DFT results

Ag4Mn3O8 [R32] / r2SCAN+U / hole effective density of states (Nv) at 300 K 1.1e+20 per cm³ / separation of the two highest valence bands in the VBM spin channel 0.00 eV / ΔE to VB top of opposite spin 0.29 eV
SrYbSi4N7 [P63mc] / r²SCAN / hole effective density of states (Nv) at 300 K 2.1e+20 per cm³ / separation of the two highest valence bands in the VBM spin channel 0.18 eV / ΔE to VB top of opposite spin 0.03 eV
GdNaFr2Br6 [Fm-3m, No. 225] / r2SCAN+rVV10 / hole effective density of states (Nv) at 300 K 4.7e+20 per cm³ / separation of the two highest valence bands in the VBM spin channel 0.00 eV / ΔE to VB top of opposite spin 0.00 eV
Ba2CdUS5 [Cmc21] / r2SCAN+rVV10 / hole effective density of states (Nv) at 300 K 8.8e+19 per cm³ / separation of the two highest valence bands in the VBM spin channel 0.00 eV / ΔE to VB top of opposite spin 1.37 eV
VSrCsI6 [C2, No. 5] / r2SCAN+U+rVV10 / hole effective density of states (Nv) at 300 K 1.8e+20 per cm³ / separation of the two highest valence bands in the VBM spin channel 0.01 eV / ΔE to VB top of opposite spin 0.10 eV
VRb2I4Br2 [C2/m, No. 12] / r2SCAN+U+rVV10 / hole effective density of states (Nv) at 300 K 6e+19 per cm³ / separation of the two highest valence bands in the VBM spin channel 0.11 eV / ΔE to VB top of opposite spin 0.01 eV
C11H10ClCuN3O2 [P-1, No. 2] / r2SCAN+rVV10 / hole effective density of states (Nv) at 300 K 2.7e+20 per cm³ / separation of the two highest valence bands in the VBM spin channel 0.01 eV / ΔE to VB top of opposite spin 0.17 eV
SnPu2K2S6 [C2/m, No. 12] / r2SCAN+rVV10 / hole effective density of states (Nv) at 300 K 1.9e+20 per cm³ / separation of the two highest valence bands in the VBM spin channel 0.01 eV / ΔE to VB top of opposite spin 1.72 eV
CuTlCsCl6 [C2, No. 5] / r2SCAN+rVV10 / hole effective density of states (Nv) at 300 K 2e+20 per cm³ / separation of the two highest valence bands in the VBM spin channel 0.39 eV / ΔE to VB top of opposite spin 0.15 eV
Np2LaRb3Te6 [C2/m, No. 12] / r2SCAN+rVV10 / hole effective density of states (Nv) at 300 K 1.1e+19 per cm³ / separation of the two highest valence bands in the VBM spin channel 0.26 eV / ΔE to VB top of opposite spin 0.93 eV
Eu4Na5Si4O16F [I-4, No. 82] / r²SCAN / hole effective density of states (Nv) at 300 K 8e+20 per cm³ / separation of the two highest valence bands in the VBM spin channel 0.00 eV / ΔE to VB top of opposite spin 0.46 eV
Ni2AgTeO6 [P1, No. 1] / r2SCAN+U / hole effective density of states (Nv) at 300 K 5.1e+19 per cm³ / separation of the two highest valence bands in the VBM spin channel 0.47 eV / ΔE to VB top of opposite spin 0.25 eV